DFT results

DFT-r2SCAN run on Sr5NbN5 (space group No. 57) finished: bulk modulus = 78 GPa
r²SCAN, with independent particles run on La3MgO (space group No. 221) finished: film's extinction coefficient k at 193 nm = 1.36, film's refractive index n at 193 nm = 1.10, thickness for an optical density of 3 at 193 nm = 82 nm
r²SCAN+U run on O′3-type Na3Co2SbO6 finished: volume = 11.1 Å³/atom
DFT-r2SCAN run on Sc2FeSi2 (space group No. 12) finished: net magnetic moment = 0.00 μB/atom
Boltzmann equation in the hybrid HSE06, with In's mass set to 69.7 run on ordered In0.5Al0.5As (space group No. 160), temperature: 300, grain: 20, mass of: In, mass: 69.7 finished: mean lattice thermal conductivity in grains of 20 nm at 300 K by the Boltzmann equation in HSE06, with one element's mass changed = 5.22 W/(m K)
DFT-r2SCAN run on lacunar spinel AlMo4S8 (space group No. 216) finished: formation energy = -1.00 eV/atom
TASK run on K2Zn3SnP4 (space group No. 8) finished: calculated band gap = 0.85 eV
vdW-DF3-opt2 run on ordered Ta0.25Nb0.75Te2 (space group No. 10) finished: formation energy = -0.40 eV/atom
r²SCAN+rVV10, with independent particles run on Zr6Mn7 (space group No. 12) finished: film's extinction coefficient k at 365 nm = 2.74, film's refractive index n at 365 nm = 2.33
r²SCAN+U with independent particles and HSE06's gap, at long wavelengths run on wolframite-type MnMoO4 (space group No. 13), gap: HSE06, wavelength: 365, thickness: 500 finished: long-wave refractive index by independent particles = 2.48, long-wave birefringence by independent particles = 0.273; vs observed: MnMoO4 (C2/m): refractive index 2.11 (mean index, strongly birefringent)
r²SCAN+rVV10 run on InSbTe2 (space group No. 160) finished: shear modulus = 15 GPa, Young's modulus = 37 GPa
DFT-r2SCAN run on monoclinic Ag2CO3, (10-1) face finished: surface energy = 0.19 J/m2
DFT-r2SCAN run on Sr5Cr5O14 (space group No. 166) finished: formation energy = -2.73 eV/atom
DFT-HSE06 run on As2Se3 (space group No. 12) finished: calculated band gap = 1.06 eV; vs observed: As2Se3 (amorphous): optical gap 1.8 eV (300 K, optical absorption)
r²SCAN, harmonic run on ZrSnO4 (space group P2/c) finished: lowest optical phonon at Γ (negative if imaginary) by r2SCAN = 134 cm⁻¹, highest phonon at Γ without the LO shift by r2SCAN = 750 cm⁻¹, lowest phonon among the waves that double the cell (negative if imaginary) by r2SCAN = 71 cm⁻¹, most imaginary phonon (negative, or 0 if there is none) by r2SCAN = 0 cm⁻¹, top of the phonon spectrum by r2SCAN = 757 cm⁻¹, mean phonon frequency by r2SCAN = 370 cm⁻¹
DFT-HSE06 run on BaCuScTe3 (space group No. 63) finished: lattice thermal conductivity in its best direction at 300 K by the Boltzmann equation in HSE06 = 2.46 W/(m K)
DFT-r2SCAN run on Fe2VSi (space group Fm-3m), element: Fe finished: range of the isomer shifts of ⁵⁷Fe's sites = 0.00 mm/s, quadrupole splitting of ⁵⁷Fe = 0.01 mm/s
r²SCAN+U run on Ag2CuTiO4 (space group P2/m) finished: free path beyond which half of the heat is carried at 300 K by the Boltzmann equation in r2SCAN+U = 15.3 nm, share of the heat-carrying phonons' scattering that is by four-phonon collisions at 300 K by the Boltzmann equation in r2SCAN+U = 20.0 %
rev-vdW-DF2 run on PaCF (space group No. 12) (remark: the magnetic order is undecided) finished: net magnetic moment = 0.05 μB/atom
DFT-r2SCAN run on Ti3GeN (space group No. 63) finished: density = 5.72 g/cm³, energy above competing phases = -36 meV/atom, cohesive energy = 5.80 eV/atom, states at Fermi level = 0.47 per eV per atom
DFT-r2SCAN run on ZnGaPS (space group R3m) finished: lattice thermal conductivity in its best direction at 300 K by the Boltzmann equation in r2SCAN = 33.10 W/(m K)
r²SCAN+rVV10, calibrated run on langasite-type Sr3Fe3SbSi2O14 finished: isomer shift of ¹²¹Sb = 8.13 mm/s
linear response in PBEsol run on LaZn2 (space group Imma) finished: electron-phonon coupling λ = 0.799
DFT-r2SCAN run on Ba2Ta3O9 (space group No. 164) finished: shear modulus = 120 GPa, Young's modulus = 302 GPa